tetragonal Nb2SiO (space group #123), along: 0 0 1 | DFT (r2SCAN) | ideal tensile strength along c 27.5 GPa | tensile strain at the peak stress 52 %
tetragonal LiLaO2 (space group #123), along: 0 0 1 | DFT (r2SCAN) | ideal tensile strength along c 52.5 GPa | tensile strain at the peak stress 36 %
tetragonal NbOsIr (space group #141), along: 0 0 1 | DFT (r2SCAN) | ideal tensile strength along c 43.2 GPa | tensile strain at the peak stress 18 %
tetragonal LiIr2B (space group #123), along: 0 0 1 | DFT (r2SCAN) | ideal tensile strength along c 14.8 GPa | tensile strain at the peak stress 16 %
hexagonal ScV2Re3C4 (space group #194), along: 0 0 1 | DFT (r2SCAN) | ideal tensile strength along c 58.4 GPa | tensile strain at the peak stress 15 %
trigonal Hf8N7 (space group #164), along: 0 0 1 | DFT (r2SCAN) | ideal tensile strength along c 51.7 GPa | tensile strain at the peak stress 20 %
hexagonal V9Os3Ir2B22 (space group #187), along: 0 0 1 | DFT (r2SCAN) | ideal tensile strength along c 51.2 GPa | tensile strain at the peak stress 20 %
TaReIr (space group I41/amd), along: 0 0 1 | DFT (r2SCAN) | ideal tensile strength along c 41.4 GPa | tensile strain at the peak stress 25 %